DFT results

Rh<sub>3</sub>Zn [Imm2], +1.5% biaxial (100) strain at constant perpendicular cell length by v2-sregTM → density of states within about 0.2 eV of the Fermi level 0.762 states/eV per atom, mean Fermi velocity 3.918 10⁵ m/s
Ti3Ru4 [I4/mmm], on the lattice of Ti3Cu4 by r2SCAN → density of states within about 0.2 eV of the Fermi level 0.862 states/eV per atom
LaTi2B2 [I4/mmm] by HSE06 → density of states within about 0.2 eV of the Fermi level 0.311 states/eV per atom
Zr<sub>3</sub>SSe<sub>3</sub>Te<sub>2</sub> [P3m1], under biaxial strain of -2.4% in the (0001) plane by MS-B86bl → density of states within about 0.2 eV of the Fermi level 0.251 states/eV per atom
Zr<sub>3</sub>S<sub>3</sub>Se<sub>2</sub>Te [Cm], under biaxial strain of -4.5% in the (001) plane by rev-vdW-DF2 → density of states within about 0.2 eV of the Fermi level 0.182 states/eV per atom, energy relative to the unstrained cell 38.44 meV/atom, mean in-plane stress, positive in tension -5.920 GPa
PtTa<sub>2</sub>S<sub>4</sub>Se<sub>2</sub> [C2/m], under uniaxial strain of +1.2% in the [010] direction by LDA → density of states within about 0.2 eV of the Fermi level 0.147 states/eV per atom
Rh2Cu3 [R-3m] by r2SCAN → density of states within about 0.2 eV of the Fermi level 0.841 states/eV per atom, shear modulus (Hill average) 88.52 GPa, Young's modulus (Hill average) 231.7 GPa, elastic constant C11 362.4 GPa, elastic constant C12 138.7 GPa, elastic constant C13 121.8 GPa
Mn<sub>3</sub>Ga<sub>2</sub>Si [Cmmm], in the Mn<sub>3</sub>Al<sub>2</sub>Si lattice by HSEsol → density of states within about 0.2 eV of the Fermi level 0.405 states/eV per atom, spin polarisation near the Fermi level -35.13 %, largest spin moment on one atom 3.836 μB
MgNi<sub>2</sub>Al [Fm-3m] by r2SCAN → density of states within about 0.2 eV of the Fermi level 0.561 states/eV per atom, mean Fermi velocity 5.770 10⁵ m/s, shear modulus (Hill average) 60.30 GPa, Young's modulus (Hill average) 157.7 GPa, energy relative to the P4/mmm structure 18.93 meV/atom, Poisson's ratio (Hill average) 0.307
ZrSn<sub>2</sub>Te<sub>6</sub> [P-3m1] by SG4 → density of states within about 0.2 eV of the Fermi level 0.388 states/eV per atom
Zr<sub>2</sub>Ru<sub>3</sub>PdSi<sub>2</sub>Ge [Amm2] by r2SCAN (remark: doubtful: the average over energy may be far from the value at the Fermi level itself, and can even change the other way) → density of states within about 0.2 eV of the Fermi level 0.605 states/eV per atom
YAu4Ga [Cmmm] by LDA → density of states within about 0.2 eV of the Fermi level 0.472 states/eV per atom
BaSrHg<sub>2</sub>P<sub>2</sub> [P-3m1] by HSE06 → density of states within about 0.2 eV of the Fermi level 0.500 states/eV per atom
MnFe3 [R-3m] by LDA → density of states within about 0.2 eV of the Fermi level 1.254 states/eV per atom, mean Fermi velocity 2.633 10⁵ m/s, spin polarisation near the Fermi level 45.57 %, largest spin moment on one atom 2.027 μB
In<sub>3</sub>BAs<sub>2</sub>Sb<sub>2</sub> [Pmm2] by HSE06 → density of states within about 0.2 eV of the Fermi level 0.084 states/eV per atom
Co2Ag3Al3 [P4/mmm], at 10 GPa by PBEsol → density of states within about 0.2 eV of the Fermi level 0.453 states/eV per atom, spin polarisation near the Fermi level 8.17 %, largest spin moment on one atom 0.407 μB, magnetocrystalline anisotropy (positive for an easy axis) -0.003 meV/atom, magnetocrystalline anisotropy per volume (positive for an easy axis) -0.032 MJ/m³, orbital moment of the most magnetic element 0.019 μB
Co<sub>3</sub>Cu<sub>3</sub>Sn<sub>2</sub> [Pmmm], under uniaxial strain of -2% in the [010] direction by PBEsol → density of states within about 0.2 eV of the Fermi level 0.914 states/eV per atom, spin polarisation near the Fermi level -43.05 %, largest spin moment on one atom 0.698 μB, energy relative to the unstrained cell 1.420 meV/atom, uniaxial stress, positive in tension -1.948 GPa
Pu<sub>2</sub>Pd<sub>2</sub>In [P4/mbm] by r2SCAN-L (remark: not the ground state) → density of states within about 0.2 eV of the Fermi level 1.556 states/eV per atom, spin polarisation near the Fermi level 61.01 %, largest spin moment on one atom 5.114 μB
Ba<sub>2</sub>Pt<sub>4</sub>GeSb<sub>3</sub> [P-4m2], +2.4% biaxial (110) strain at constant perpendicular cell length by OFR2 (remark: doubtful) → density of states within about 0.2 eV of the Fermi level 0.596 states/eV per atom
V<sub>4</sub>Nb<sub>3</sub> [R-3m] by r2SCAN → density of states within about 0.2 eV of the Fermi level 1.629 states/eV per atom
RuIrCo [Pmm2] by PBEsol → density of states within about 0.2 eV of the Fermi level 1.290 states/eV per atom, spin polarisation near the Fermi level 2.83 %, largest spin moment on one atom 0.753 μB
Sr<sub>2</sub>RhZn [R3m] by PBEsol → density of states within about 0.2 eV of the Fermi level 0.727 states/eV per atom, mean Fermi velocity 4.003 10⁵ m/s
V2MoAl [P42/mmc], -1% uniaxial strain along [110] by rSCAN → density of states within about 0.2 eV of the Fermi level 1.341 states/eV per atom
Sr<sub>3</sub>PtIn<sub>3</sub>Sn<sub>2</sub> [P-62m], under uniaxial strain of -1% in the [0001] direction by revTPSS → density of states within about 0.2 eV of the Fermi level 0.380 states/eV per atom